Calculated properties

Q: What does HISS give for V_O + H near the interface of a-SiO$_{2}$ on a-InGaZnO$_{4}$ (2.2 Å into the amorphous InGaZnO4 from interface 2) (remark: one site in one model; the defect moves or rebonds away from this site; an unsure charge correction; a lower structure may be missing; the passivant doesn't stay bonded at the defect; includes a wider rearrangement of the stack; not checked against measurements)?
A: The binding energy (positive if bound) relative to a free H atom (Fermi level at the VBM of amorphous InGaZnO4) is 6.35 eV and the binding energy (positive if bound) relative to a free H atom (Fermi level at mid-gap of amorphous InGaZnO4) is 4.58 eV.

Q: What does HSE give for Sn on Ga's site with added H near the interface of amorphous Al2O3 on amorphous InGaZnO4 (2.5 Å into the amorphous InGaZnO4 from interface 1) (remark: one site in one model; includes a wider rearrangement of the stack; not checked against measurements)?
A: The binding energy (positive if bound) relative to a free H atom (Fermi level at the VBM of amorphous InGaZnO4) is 5.55 eV, the binding energy (positive if bound) relative to a free H atom (Fermi level at mid-gap of amorphous InGaZnO4) is 4.24 eV and the binding energy (positive if bound) relative to a free H atom (Fermi level at the CBM of amorphous InGaZnO4) is 2.92 eV.